The point defect Cu_i in monoclinic HfO2 (charge state -1) was studied in DFT-r2SCAN (remark: such values missed their lab check, which had only other elements; the frozen core may make Hf's shifts 10 to 20% too large), where its Hf 4f XPS binding energy shift from the pristine host (initial-state approximation, one atom 4.4 Å away from the defect center) equals -0.47 eV and its Hf 4f XPS binding energy shift from the pristine host (initial-state approximation, one atom 4.8 Å away from the defect center) equals -0.47 eV.